With r2SCAN, we obtain for a Ga atom (neighbours O at 1.85, 1.91 and 1.96 Å; H at 1.54 Å; nearest metal Zn at 3.19 Å; 1.54 Å from the defect) at interstitial H (charge -1; as H on metal; nearest metals Ga at 1.5 Å, Ga at 3.6 Å, Ga at 3.6 Å and Zn at 3.9 Å) in low-density non-crystalline InGaZnO₄ (mass density 4.75 g/cm³) (remark: not checked against measurements; a learned potential made the glass; usually not the lowest form at this charge; without the cell's charged background, about 0.2 eV higher per unit of positive charge; with the core hole its sign may differ) a Ga 1s XPS binding energy shift (initial-state approximation) referenced to the mean of all Ga sites in the defect-free film of -0.09 eV and an initial-state Ga 1s core-level shift (CLS) from the same atom's binding energy in the pristine structure of -0.48 eV.